Calculated properties

r2SCAN+rVV10//rev-vdW-DF2 predicts that SiH₃Cl(ads) → SiH₃(ads) + Cl(ads) on Si-terminated RhSi(011) (MnP type, axes b < a < c) (remark: the same calculation in rev-vdW-DF2 missed its lab check; the saddle is mainly another motion than the bond's breaking) has a forward activation barrier from the adsorbed reactant of 0.01 eV and a TS energy vs. gas-phase reactant of -0.68 eV.
r2SCAN+rVV10//rev-vdW-DF2 gives acetylacetonate transfer from adsorbed Zn(acac) to the Rh(111) surface to leave a bare Zn adatom (acac: acetylacetonate) (remark: the same calculation in rev-vdW-DF2 missed its lab check; the slab's lower magnetic state isn't used) a forward activation barrier from the adsorbed reactant of 0.49 eV.
r2SCAN+rVV10//rev-vdW-DF2 predicts that the reaction Ni(CH3)Cl* → NiCl* + CH3* on Al/Ni-terminated NiAl(110) (remark: the same calculation in rev-vdW-DF2 missed its lab check) has a forward activation barrier from the adsorbed reactant of 0.59 eV.
optB88-vdW//rev-vdW-DF2 gives the reaction CH2N* → CH2* + N* on Ru(10-11) (remark: the same calculation in rev-vdW-DF2 missed its lab check) a forward activation barrier from the adsorbed reactant of 1.25 eV.